{"formula": "amorphous SiO2 with a surface OH density of 4.1 nm⁻²", "case": "gain peak (mostly the C-H stretch of CH2 bonded to C and N; the lower in wavenumber of 2 such) in the infrared difference spectrum (after less before, reacting groups only, field normal to the surface, 20 cm-1 line width) of the step O-H* + SiMe3(NC4H8) → O-SiMe2(NC4H8)* + CH4, 1.5 nm² supercell", "xc": "r²SCAN+rVV10", "remark": "such values missed their lab check in r2SCAN+rVV10; one small patch, and a learned potential made the glass; the product may have lower forms", "harmonic wavenumber [cm-1]": 2979}